First-principles data

According to HISS, stannite-type Cu2HgGeTe4 has a computed minimum direct band gap of 0.782 eV and a directional harmonic mean hole mass ⟨1/mh*⟩⁻¹ of 0.154 m_e. At the r²SCAN level, orthorhombic Ca2Cd2AsS2Cl (Imm2, No. 44) (lattice fixed to that of Ca2Mg2AsS2Cl) shows a mean nearest-neighbour (NN) spacing of 2.688 angstrom and a mean distance d_avg of the 6 nearest atoms from the Cd site of 2.794 angstrom.